Computed values

We ran DFT-PBEsol on the (110) Cu15 Ge4 surface (space group #220) and found that its E_surf is 1.46 J/m^2.